Calculated properties

Task: estimate the r2SCAN meta-GGA result for a Ga atom (bonded to 4 O; to 5 O without the defect; 3.66 Å from the defect) at an O vacancy holding one H (charge +1; as H on metal; the missing O was bonded to 2 Ga and 1 Zn; nearest metals Ga at 1.8 Å, Zn at 2.0 Å, Ga at 2.8 Å, Zn at 3.2 Å and In at 3.3 Å) in am-InGaZnO$_{4}$ (remark: not checked against measurements; a learned potential made the glass; without the cell's charged background, about 0.2 eV higher per unit of positive charge; with the core hole its sign may differ).
Answer: Ga 1s binding energy shift without final-state effects, relative to the Ga average in the defect-free film 0.22 eV and defect-induced initial-state shift in the Ga 1s binding energy of the same atom -0.18 eV

Q: What does r2SCAN-D4//ωB97X-D3(BJ) give for the gas-phase dissociative electron attachment e⁻ + Mo(O)EtCl → MoOCl⁻ + C2H5 (remark: not checked against measurements; a ground state's spin is unsure)?
A: The thermochemical threshold at 0 K is 1.14 eV.

Task: estimate the r2SCAN+rVV10 result for single-layer BN stacked on polar single-layer In$_{2}$Te$_{3}$ with the α-In$_{2}$Se$_{3}$ structure (√3×√3 on 1×1 cells, rotated by 30°, the polar layer strained to fit, the polar layer's dipole towards BN, which lies on its fourfold side) (remark: not checked against measurements).
Answer: layer-layer binding energy 13.28 meV/Å², interlayer spacing d (between the facing atomic planes) 3.630 Å, V(top vacuum) − V(bottom vacuum) 1.156 V and areal density of electrons transferred from the polar layer to BN -5.50 ×10¹² cm⁻²

Task: estimate the ωB97X-D3(BJ) result for gaseous CBrI3 (name: bromotriiodomethane).
Answer: C partial atomic charge (Hirshfeld) -0.11 e, Br partial atomic charge (Hirshfeld) 0.00 e and Hirshfeld (stockholder) charge of each I atom 0.04 e

Q: What does r2SCAN+rVV10 give for Pca2₁ ZrO$_{2}$ (film orientation (111), biaxial strain -2%, switching mode uniform, path with polar and spacer layers exchanged) (remark: this method missed its lab check; real films switch at far lower fields)?
A: The forward intrinsic coercive field (maximum-slope estimate from the switching path) is 8.9 MV/cm and the intrinsic coercive field from the maximum slope of the switching path, backward is 9.0 MV/cm.

Q: What does RPBE//rev-vdW-DF2 give for AlH2(N(CH3)2) adsorbed on Al/Sc-terminated Al3Sc(111) (remark: the same calculation in rev-vdW-DF2 missed its lab check on binding energies)?
A: The adsorption free energy in the harmonic approximation at 200 °C and 10 Pa is 0.29 eV, the adsorption free energy in the harmonic approximation at 300 °C and 10 Pa is 0.56 eV and the adsorption free energy in the harmonic approximation at 400 °C and 10 Pa is 0.84 eV.

Q: What does TASK on r2SCAN geometries give for InAs (F-43m) with Se on 6.25% of the As sites (1.1×10²¹ cm⁻³) (periodic array of neutral dopants, at the undoped r2SCAN+rVV10 lattice, no spin-orbit coupling) (remark: the same calculation in HSE06 missed its lab check)?
A: The calculated energy gap change due to doping, between the band edges of host character is -0.024 eV.

Q: What does rev-vdW-DF2 give for the reaction Ru(acac)2(CO)2* → Ru(acac)2(CO)* + CO* on Ru(0001) precovered with 5.0 H per nm² (1.59 nm² cell, acac: acetylacetonate) (remark: the search may have missed a lower arrangement of the layer)?
A: The TS Ru···C distance (bond cleavage) is 2.43 Å, the ν‡ (magnitude of the imaginary frequency, fixed slab) is 83 1/cm, the net Bader charge on the adsorbate in the activated complex is -1.02 e and the ZPE correction to E$_{a}$,fwd is 0.00 eV.

Q: What does ωB97M-V//ωB97X-D3(BJ) give for ion-pair production in the gas phase (e + AlH(NH$_{2}$)$_{2}$ → Al(NH$_{2}$)$_{2}$⁺ + H⁻ + e) (remark: not checked against measurements)?
A: The thermochemical threshold at 0 K is 9.53 eV.

Task: estimate the HSE06 hybrid DFT result for tetragonal PtPb$_{2}$ (I4/mcm, #140) (crystal structure from r2SCAN).
Answer: product of bulk resistivity and electron mean free path for current along a, with constant mean free path 11.7 ×10⁻¹⁶ Ω m², ρλ along the c axis at constant λ 18.7 ×10⁻¹⁶ Ω m² and ρλ product (constant mean free path, from the direction-averaged conductivity) 13.3 ×10⁻¹⁶ Ω m²

Task: estimate the r2SCAN meta-GGA result for Cl replacing N (ClN) in orthorhombic Si$_{2}$CN$_{4}$ (Aea2, #41) (Wyckoff 8b site, 1-fold coordinated by C, mean neighbour distance 1.21 Å).
Answer: Bader charge on Cl for defect charge state q = +2 0.18 e and Bader charge on Cl for defect charge state q = 0 -0.79 e

Q: What does B3LYP-D4/C-PCM with no outer waters give for the [Cu(C$_{6}$H$_{5}$O$_{7}$)(H$_{2}$O)]²⁻ anion in water (roughly tetrahedral, singlet, ligand bound by 1 alcohol OH and 2 carboxyl O, protonated at coordinated alcohol O; ligand, in any protonation state: citrate)?
A: The d$_{min}$(Cu–O_carboxyl) is 2.052 Å, the maximum Cu–O(carboxyl) bond distance is 2.189 Å, the bond length from Cu to the ligand's alcohol OH is 2.269 Å and the Cu–O$_{w}$ bond distance is 2.016 Å.

Q: What does r2SCAN + SOC + Boltzmann transport give for tetragonal CuAuSn (I4/mmm, #139) (remark: the same calculation in r2SCAN missed its lab check)?
A: The electrical resistivity due to phonon scattering at 295 K, current along a is 10.0 μΩ·cm, the ρ$_{ph}$ along the c axis at 295 K is 17.9 μΩ·cm and the direction-averaged phonon-limited resistivity at 295 K is 11.7 μΩ·cm.

Q: What does a collision-limit estimate on r2SCAN-D4//PBE0-D3(BJ) with Lindemann falloff give for the gas-phase reaction Rh(CH2CHCH2)(CO)2 → Rh(CO)2 + CH2CHCH2 (remark: not checked against measurements)?
A: The common logarithm of an upper bound to k in s⁻¹ at 300 °C, N$_{2}$ bath gas at 100 Pa is -8.1.

Task: estimate the CCSD(T)//ωB97X-D3(BJ) result for gaseous SnCl2(NH3) (name: amminedichlorotin) (remark: not checked against measurements).
Answer: vertical ionization potential 9.30 eV, first adiabatic ionization energy 8.81 eV, AEA (anion consists of loosely bound fragments) 0.94 eV and vertical detachment energy of the anion (weakly bound fragments) 1.97 eV

Task: estimate the r2SCAN meta-GGA result for the Σ15 (5-12)[11-2] symmetric tilt grain boundary in diamond-cubic C (remark: not checked against measurements).
Answer: bulk cleavage energy on the grain boundary planes 10.69 J/m2

Q: What does RPBE ΔSCF on r2SCAN+rVV10 geometries give for a C atom (bonded to 3 H and N; one of 6 alike) of intact adsorbed ZrCp(NMe2)3 on bare (111)-oriented iridium surface (coverage 0.98 × 10¹⁴ cm⁻²) (remark: its lab check passed, but had no case like this; at best metastable, as a reacted form is lower)?
A: The E$_{B}$(C 1s) (E$_{F}$ = 0, calibrated to one experimental line) is 285.23 eV.

Task: estimate the r2SCAN meta-GGA result for an O atom (bonded to 1 Ga and 2 Zn; 3.36 Å from the defect) at interstitial H (charge -1; as a hydroxyl; nearest metals Zn at 2.6 Å, Zn at 2.6 Å, Zn at 2.6 Å, Zn at 2.7 Å and Zn at 2.7 Å) in amorphous Ga-Zn-O with Ga:Zn = 2:1 (remark: such values missed their lab check; a learned potential made the glass; metals trap two of the electrons, and in HSE06 such forms are almost never as stable as charge +1; includes a lasting rearrangement of the glass).
Answer: C_Q(¹⁷O) 4.79 MHz and EFG asymmetry parameter η 0.54

Task: estimate the scalar-relativistic LDA result for a single gas-phase pair of neutral Kr and Au atoms (collision treated classically, repulsive wall only, lowest state found, as a function of relative translational energy) (remark: not checked against measurements).
Answer: diffusion cross-section Q⁽¹⁾ at E = 100 eV 5.05 Å², diffusion cross-section Q⁽¹⁾ at E = 300 eV 3.30 Å², diffusion cross-section Q⁽¹⁾ at E = 1000 eV 1.90 Å² and diffusion cross-section Q⁽¹⁾ at E = 3000 eV 1.04 Å²

Q: What does harmonic transition-state theory on rev-vdW-DF2 give for Mo(PF$_{3}$)$_{4}$* dissociation to Mo(PF$_{3}$)$_{3}$* + PF$_{3}$* on Si-terminated MoSi$_{2}$(112) (tetragonal phase) (remark: this method missed its lab check on barriers)?
A: The log10 of the site-normalized backward rate constant in s⁻¹ at unit coverages, 300 °C is 4.9.

Q: What does PBE0-D3(BJ)//ωB97X-D3(BJ) give for the gas-phase abstraction Ni(dmap)2 + OH → Ni(CH3N(CH3)CH2C(CH3)O)(dmap) + H2O (dmap: 1-dimethylamino-2-propoxide) (remark: the same calculation in ωB97M-V missed its lab check on transition metals' reaction enthalpies)?
A: The Δ$_{r}$H(298 K) is -147.4 kJ mol⁻¹.

Q: What does r2SCAN-D4//ωB97X-D3(BJ) give for the dissociative (e,2e) reaction of gas-phase SnOF leading to neutral SnO and the F⁺ ion (remark: not checked against measurements)?
A: The thermochemical threshold at 0 K is 20.68 eV.

Q: What does ωB97M-V/SMD//B3LYP-D4 give for the aqueous cleavage of the Ge-Ge bond of GeH(GeH3)F-GeH3 (a cluster model of germanium) by OH⁻ (3 further explicit waters, etchant at 1 mol/L, associative path) (remark: this method missed its lab check; no saddle was found, so a constrained structure stands in for it)?
A: The first transition-state free energy referenced to the reactants at infinite separation (germanium–oxygen bond formation, 25 °C) is 29.7 kJ mol⁻¹ and the free energy of the second transition state (Ge–Ge bond breaking) with respect to the isolated reactants at 25 °C is 59.1 kJ mol⁻¹.

Task: estimate the a collision-limit estimate on PBE0-D3(BJ) result for the gas-phase reaction GeMe3(OtBu) → GeMe3 + OtBu (remark: not checked against measurements).
Answer: upper-limit estimate of log10(k$_{∞}$ / s⁻¹) at T = 200 °C -21.4, upper-limit estimate of log10(k$_{∞}$ / s⁻¹) at T = 300 °C -14.2 and upper-limit estimate of log10(k$_{∞}$ / s⁻¹) at T = 400 °C -9.2